Within r2SCAN, Zn8In3Ga5O20 (R3m) is found to have a shear modulus of 57 GPa and a Young's modulus of 154 GPa.
Within r2SCAN, Cu₅Ge(001) (C2/m, monoclinic) is found to have a work function of 4.70 eV.
Within PBEsol, HHg₂Rh₄Sc₃ (I4/mmm, tetragonal) is found to have a magnetic moment of 0.00 μB per atom.
Within r2SCAN+rVV10, I₄Nb₂Se₃Te (P1̄, triclinic) is found to have a bulk modulus of 23 GPa.